r2SCAN gives H interstitial near the amorphous Al2O3/amorphous InGaZn4O7 interface (on the a-InGaZn4O7 side, 4.4 Å from interface 2, bonds: 1 O at charge +1, 1 In and 1 Zn at charge -1) (remark: one site in one model; one charge is only metastable; the glass itself may hold the carrier; its depth differs with its charge; the same calculation in HSE06 missed its lab check) a Fermi level above the amorphous InGaZn4O7 VBM at which charge states +1 and -1 have equal formation energy of 2.10 eV. r2SCAN predicts that a near-interface Zn vacancy in an a-HfO2/a-InGaZn4O7 stack (a-InGaZn4O7 side of interface 1, d = 2.2 Å) (remark: one site in one model; the glass itself may hold the carrier; the defect moves or rebonds away from this site; includes a wider rearrangement of the stack; the same calculation in HSE06 missed its lab check) has a Fermi level above the amorphous InGaZn4O7 VBM at which charge states +1 and -2 have equal formation energy of 0.38 eV.